Q: What does B3LYP-D4/C-PCM give for the aqueous cleavage of the B-O bond of [B(OH)F2-OSiH3]⁻ (a cluster model of borosilicate glass) by F⁻ (3 further explicit waters, etchant at 1 mol/L, dissociative path) (remark: this method missed its lab check; continuum solvation is poor at so high a charge)?
A: The Gibbs free energy increase at 25 °C between the two points that define the ωB97M-V barrier is 123.6 kJ mol⁻¹.

Q: What does B3LYP-D4/C-PCM give for the reaction of H$_3$O⁺(aq) with the SiGe model cluster SiH$_2$(GeH$_3$)-GeH$_3$ that hydrolyzes the Si–Ge bond (3 further explicit waters, etchant at 1 mol/L, direct path with no adduct) (remark: this method missed its lab check; probably too high, as the hydronium must stay beside the bond; ωB97M-V's barriers for Ge and SiGe are far above those from measured etch rates)?
A: The Gibbs free energy increase at 25 °C between the two points that define the ωB97M-V barrier is 178.8 kJ mol⁻¹.

Task: estimate the B3LYP-D4/C-PCM result for the attack of OH⁻ on Si(OH)$_3$-C(SiH$_3$)$_3$ (a cluster representing SiC or SiCO) with Si–C cleavage in water (3 further explicit waters, etchant at 1 mol/L, associative path) (remark: this method missed its lab check).
Answer: Gibbs free energy increase at 25 °C between the two points that define the ωB97M-V barrier 87.3 kJ mol⁻¹

Task: estimate the B3LYP-D4/C-PCM result for the Si-H cleavage reaction between the F⁻ anion and silicon in aqueous media (cluster model: SiH(SiH$_3$)$_2$-H) (1 further explicit water, etchant at 1 mol/L, associative path) (remark: this method missed its lab check; with so few waters the separated reactants lie too high, so the etchant seems too reactive).
Answer: Gibbs free energy increase at 25 °C between the two points that define the ωB97M-V barrier 88.5 kJ mol⁻¹

Task: estimate the B3LYP-D4/C-PCM result for the Ge–H oxidation reaction between GeF$_3$-H and H$_2$O$_2$ in water (3 further explicit waters, etchant at 1 mol/L, multistep oxidation) (remark: this method missed its lab check; ωB97M-V's barriers for Ge and SiGe are far above those from measured etch rates).
Answer: Gibbs free energy increase at 25 °C between the two points that define the ωB97M-V barrier 97.1 kJ mol⁻¹

Q: What does B3LYP-D4/C-PCM give for the aqueous cleavage of the Ge-O bond of GeCl3-OGeH3 (a cluster model of GeO2) by HF (3 further explicit waters, etchant at 1 mol/L, associative path) (remark: this method missed its lab check)?
A: The Gibbs free energy increase at 25 °C between the two points that define the ωB97M-V barrier is 57.0 kJ mol⁻¹.

Q: What does B3LYP-D4/C-PCM give for the aqueous cleavage of the Sn-O bond of Sn(OH)3-OGa(OH)2(H2O) (a cluster model of an oxide of In, Ga, Zn or Sn, such as IGZO or ITO) by oxalic acid (3 further explicit waters, etchant at 1 mol/L, a path on which the metal first binds the new group) (remark: this method missed its lab check; the metal has fewer neighbors than in many solids, so may react far more easily than its film; the metal may hold too few waters; ωB97M-V's barriers on metals are below measured ones; forms with a further bridge, which can be much lower, were left out)?
A: The Gibbs free energy increase at 25 °C between the two points that define the ωB97M-V barrier is 47.0 kJ mol⁻¹.

Q: What does B3LYP-D4/C-PCM give for the hydrolysis of the Si–Cl bond in SiH(SiH$_3$)$_2$–Cl (a cluster model of halogen-etched silicon) in aqueous solution (3 further explicit waters, in pure water, associative path) (remark: this method missed its lab check; rough, as its top isn't a saddle)?
A: The Gibbs free energy increase at 25 °C between the two points that define the ωB97M-V barrier is 33.3 kJ mol⁻¹.

Q: What does B3LYP-D4/C-PCM give for the aqueous cleavage of the Si-O bond of Si(OH)2-O in the ring Si(OH)2O(SiH2O)2 (a cluster model of strained SiO2) by water (3 further explicit waters, in pure water, associative path) (remark: this method missed its lab check)?
A: The Gibbs free energy increase at 25 °C between the two points that define the ωB97M-V barrier is 78.4 kJ mol⁻¹.

Task: estimate the B3LYP-D4/C-PCM result for the cleavage of the germanium–hydrogen bond by aqueous F⁻ in germanium modeled as a GeH(GeH$_3$)$_2$–H cluster (6 further explicit waters, etchant at 1 mol/L, direct path with no adduct) (remark: this method missed its lab check; ωB97M-V's barriers for Ge and SiGe are far above those from measured etch rates).
Answer: Gibbs free energy increase at 25 °C between the two points that define the ωB97M-V barrier 161.6 kJ mol⁻¹

Task: estimate the B3LYP-D4/C-PCM result for the aqueous oxidation of the Si-H bond of Si(OH)F2-H by peracetic acid (3 further explicit waters, etchant at 1 mol/L, multistep oxidation) (remark: this method missed its lab check).
Answer: Gibbs free energy increase at 25 °C between the two points that define the ωB97M-V barrier 71.2 kJ mol⁻¹

Q: What does B3LYP-D4/C-PCM give for the aqueous cleavage of the Si-N bond of Si(NHSiH3)2(NH2)-NHSiH3 (a cluster model of silicon nitride) by HF with H3O⁺ (3 further explicit waters, etchant at 1 mol/L, its parts already together, associative path) (remark: this method missed its lab check; probably overstates the barrier, as another protonated group would leave first; ωB97M-V's Si-N barriers are far below those from measured etch rates)?
A: The Gibbs free energy increase at 25 °C between the two points that define the ωB97M-V barrier is 32.2 kJ mol⁻¹.

Q: What does B3LYP-D4/C-PCM give for Ti–O bond cleavage in Ti(OH)$_3$-OTi(OH)$_3$ (a cluster model of TiO$_2$) by OH⁻ in aqueous solution (3 further explicit waters, etchant at 1 mol/L, hydrolysis) (remark: this method missed its lab check; the metal has fewer neighbors than in many solids, so may react far more easily than its film; the metal may hold too few waters; ωB97M-V's barriers on metals are below measured ones; forms with a further bridge, which can be much lower, were left out)?
A: The Gibbs free energy increase at 25 °C between the two points that define the ωB97M-V barrier is 44.7 kJ mol⁻¹.

Q: What does B3LYP-D4/C-PCM give for the aqueous oxidation of the In-P bond of InCl2(H2O)-PH2 (a cluster model of InP) by H2O2 (3 further explicit waters, etchant at 1 mol/L, multistep oxidation) (remark: this method missed its lab check; the metal has fewer neighbors than in many solids, so may react far more easily than its film; the metal may hold too few waters; ωB97M-V's barriers on metals are below measured ones)?
A: The Gibbs free energy increase at 25 °C between the two points that define the ωB97M-V barrier is 93.0 kJ mol⁻¹.

Task: estimate the B3LYP-D4/C-PCM result for the attack of OH⁻ on SiF$_3$-CH(SiH$_3$)$_2$ (a cluster representing SiC or SiCO) with Si–C cleavage in water (3 further explicit waters, etchant at 1 mol/L, associative path) (remark: this method missed its lab check).
Answer: Gibbs free energy increase at 25 °C between the two points that define the ωB97M-V barrier 136.1 kJ mol⁻¹

Q: What does B3LYP-D4/C-PCM give for the aqueous silicon nitride etch step in which water breaks the Si-N bond of the model cluster Si(NHSiH$_3$)$_3$-NH$_2$ with the help of ethylene diamine (3 further explicit waters, etchant at 1 mol/L, associative path) (remark: this method missed its lab check; ωB97M-V's Si-N barriers are far below those from measured etch rates)?
A: The Gibbs free energy increase at 25 °C between the two points that define the ωB97M-V barrier is 75.1 kJ mol⁻¹.

Q: What does B3LYP-D4/C-PCM give for the aqueous cleavage of the Si-O bond of SiF3-OAs(OH)2 (a cluster model of arsenic-doped oxide) by HF2⁻ (3 further explicit waters, etchant at 1 mol/L, associative path) (remark: this method missed its lab check)?
A: The Gibbs free energy increase at 25 °C between the two points that define the ωB97M-V barrier is 36.1 kJ mol⁻¹.

Task: estimate the B3LYP-D4/C-PCM result for the aqueous cleavage of the P-O bond of PO(OH)2-OSi(OH)3 (a cluster model of phosphosilicate glass) by acid hydrolysis with H3O⁺ (3 further explicit waters, etchant at 1 mol/L, associative path) (remark: this method missed its lab check; probably too high, as the hydronium must stay beside the bond).
Answer: Gibbs free energy increase at 25 °C between the two points that define the ωB97M-V barrier 126.4 kJ mol⁻¹

Q: What does B3LYP-D4/C-PCM give for Ge–Si bond cleavage in GeH$_3$-SiH$_3$ (a cluster model of SiGe) by HF in aqueous solution (3 further explicit waters, etchant at 1 mol/L, direct path with no adduct) (remark: this method missed its lab check; ωB97M-V's barriers for Ge and SiGe are far above those from measured etch rates)?
A: The Gibbs free energy increase at 25 °C between the two points that define the ωB97M-V barrier is 179.0 kJ mol⁻¹.

Q: What does B3LYP-D4/C-PCM give for the aqueous cleavage of the Ge-H bond of Ge(SiH3)2(OH)-H (a cluster model of SiGe) by water (3 further explicit waters, in pure water, direct path with no adduct) (remark: this method missed its lab check; ωB97M-V's barriers for Ge and SiGe are far above those from measured etch rates)?
A: The Gibbs free energy increase at 25 °C between the two points that define the ωB97M-V barrier is 159.0 kJ mol⁻¹.

Task: estimate the B3LYP-D4/C-PCM result for the Si–N bond-breaking reaction between HF and Si(NH$_2$)$_2$F-NHSiH$_3$ (silicon nitride in the cluster approximation) under aqueous conditions (4 further explicit waters, etchant at 1 mol/L, associative path) (remark: this method missed its lab check; probably overstates the barrier, as another protonated group would leave first; ωB97M-V's Si-N barriers are far below those from measured etch rates).
Answer: Gibbs free energy increase at 25 °C between the two points that define the ωB97M-V barrier 57.2 kJ mol⁻¹

Q: What does B3LYP-D4/C-PCM give for the reaction of the SiGe model cluster GeH$_2$(SiH$_3$)-SiH$_3$ with two molecules of HF in water that breaks the Ge–Si bond (3 further explicit waters, etchant at 1 mol/L, its parts already together, direct path with no adduct) (remark: this method missed its lab check; ωB97M-V's barriers for Ge and SiGe are far above those from measured etch rates)?
A: The Gibbs free energy increase at 25 °C between the two points that define the ωB97M-V barrier is 186.3 kJ mol⁻¹.

Q: What does B3LYP-D4/C-PCM give for the aqueous cleavage of the Si-O bond of SiH2(SiH3)-OH (a cluster model of silicon) by H3PO4 (3 further explicit waters, etchant at 1 mol/L, associative path) (remark: this method missed its lab check)?
A: The Gibbs free energy increase at 25 °C between the two points that define the ωB97M-V barrier is 60.4 kJ mol⁻¹.

Task: estimate the B3LYP-D4/C-PCM result for F⁻-induced Si–O bond scission in the SiO$_2$ model cluster Si(OSiH$_3$)$_2$Cl-OSiH$_3$ in water (3 further explicit waters, etchant at 1 mol/L, associative path) (remark: this method missed its lab check; a lower path may exist).
Answer: Gibbs free energy increase at 25 °C between the two points that define the ωB97M-V barrier 79.0 kJ mol⁻¹